Formula  System  Method  Remark  Result
bare Rh(111)  surface Rh atom (bonded to H and 9 Rh, and to C of the adsorbate; 0.1 Å above the adsorbate-free surface's top heavy atom) beside reacted GaMe3 (split into CH3Ga (on Rh) and 2 × CH3 (on Rh)), coverage 1.01 per nm²  r2SCAN+rVV10  other products may be lower  rhodium–hydrogen bond length 1.84 Å; d_min(Rh–Rh) 2.63 Å; maximum Rh–Rh bond length 2.74 Å; bond length between surface Rh and adsorbate C 2.30 Å
zinc telluride  interstitial W atom  r2SCAN+rVV10 with HSE06 band edges  a lower state may be missing; spin-orbit coupling matters here, and is left out; less sure for a partly filled d or f shell  (2+/+) CTL above the VBM 0.79 eV; (2+/+) CTL below the CBM 1.53 eV; (+/0) CTL above the VBM 1.37 eV; (+/0) CTL below the CBM 0.96 eV
silicon  substitutional Cd impurity, charge +1, spin 3/2, about Td symmetry, nucleus: Si with 4 Si at 2.35 to 2.36 Å, 5.97 Å from the atom with the most spin, mean of 12 alike  DD-PBE0 on HSE06 geometries  the isotropic part lacks core polarization  ²⁹Si Fermi contact term -3.92 MHz; anisotropic HF interaction constant b for ²⁹Si (defined by A∥ = a + 2b) -1.64 MHz
SiI2* → SiI* + I* on the Si-terminated NiSi2(111) surface  -  optB88-vdW//rev-vdW-DF2  the same calculation in rev-vdW-DF2 missed its lab check; no saddle, as the path falls straight to the products; a reactant or product has no intact minimum  highest energy on the proposed pathway, relative to the vapor-phase reactant -2.14 eV
clean Ru(0001)  S atom (bonded to 2 C, and to Ru of the surface) of intact adsorbed thiophene, coverage 0.99 per nm²  r2SCAN on r2SCAN+rVV10 geometries  at best metastable, as a reacted form is lower  ground-state Bader charge of S 0.10 e; Bader charge on S in the core-hole state, including the charge of the hole -0.08 e; number of electrons gained by the adsorbate on core-hole formation from Bader analysis, which overestimates the charge transfer 0.84
(001)-oriented SrRuO3/P4mm-PbTiO3/SrRuO3 heterostructure with SrO-terminated electrodes under short-circuit boundary conditions  17 cation planes thick, ending in TiO2, cubic perovskite SrRuO3 strained to fit the film, abrupt single-domain model, with Zr in place of all the outermost cations at its top interface, polarized toward the top interface, planes counted from the interface that the polarization points away from  r2SCAN+rVV10  not checked against measurements  DOS at the Fermi level in cation layer 13 1.5e-05 per eV per cation; DOS at the Fermi level in cation layer 14 1e-05 per eV per cation; DOS at the Fermi level in cation layer 15 0.00034 per eV per cation; DOS at the Fermi level in cation layer 16 0.00073 per eV per cation; DOS at the Fermi level in cation layer 17 0.0081 per eV per cation
beta-silicon nitride  Si-on-N antisite next to an interstitial O atom, charge 0, spin 1/2, on the N site with 3 Si at a mean 1.74 Å, about C1 symmetry, nucleus: Si with 3 N at 1.75 to 1.78 Å and 1 Si at 2.27 Å, 2.27 Å from the atom with the most spin  r2SCAN on HSE06 geometries  this charge is never the stable one  net spin within the atom's Voronoi cell 0.008 electrons
clean Mo(110)  Sn atom (in C4H12N2Sn; bonded to 2 N, and to 4 Mo of the surface) of reacted Sn(NMe2)4 (split into C4H12N2Sn (on Mo) and 2 × C2H6N (on Mo)), coverage 0.89 per nm²  PBEsol ΔSCF on r2SCAN+rVV10 geometries  not checked against measurements; other products may be lower  core-level Sn 3d5/2 binding-energy shift (relative to Sn bonded to 4 N in gaseous Sn(NMe2)4, after adding the adsorbate-free surface's work function) -1.47 eV
initially bare surface of amorphous InGaZnO4 with sulfur replacing 6.0 oxygen atoms per square nanometer  1.16 nm² cell  r2SCAN+rVV10  a rebuilt layer, which a real surface needn't reach; one patch of a glass that a learned potential made  mean Bader charge before modification of surface Zn bonded to 1 S of the added atoms 1.30 e; ⟨q_Bader⟩ after modification, surface Zn coordinated by 1 added S 1.18 e; mean d(Zn–O) of intact back bonds, pre-modification, surface Zn receiving 1 added S 1.995 Å; dbb(Zn–O), mean over intact back bonds, after modification, surface Zn bonded to 1 added S 1.935 Å
polar orthorhombic (Pca21) ZrO2 with Sn on 18.8% of the cation sites  stress-free, one quasi-random Zr26Sn6O64 cell, single domain, axis 1 the long one and 3 along the polarization as counted from fluorite  HSE06  not checked against measurements; uncertain, as one strain is very soft  piezoelectric modulus d33 -7.2 pm/V; piezoelectric modulus d31 -31.5 pm/V; piezoelectric modulus d32 0.5 pm/V; piezoelectric modulus d15 -19.0 pm/V; piezoelectric modulus d24 4.2 pm/V
amorphous-phase Ga2O3  H atom (of a hydroxyl; nearest O at 0.979 and 1.99 Å; its O has Ga at 1.96 Å (which has 4 O), Ga at 2.15 Å (6 O), Ga at 2.25 Å (5 O)) at interstitial H (charge +1; as a hydroxyl; nearest metals Ga at 2.5 Å, Ga at 2.7 Å, Ga at 2.8 Å, Ga at 2.8 Å and Ga at 2.8 Å)  r²SCAN  such values missed their lab check, which had only other elements; a learned potential made the glass  quadrupolar coupling C_Q(²H) 0.254 MHz; electric field gradient asymmetry parameter 0.03
α-cristobalite SiO2(101) surface with 2.4 trimethylsiloxy groups/nm² and 2.4 OH/nm²  etch step (*O)Si(CH3)3 + COF2(g) → (*O)SiF(CH3)2 + CH3(COF)(g) (COF2 replacing CH3), 1.63 nm² cell  r2SCAN+rVV10  -  ZPE contribution to the adsorption energy of the unreacted adsorbed state 0.02 eV; zero-point vibrational energy correction to the overall reaction energy, separated reactants to separated products 0.02 eV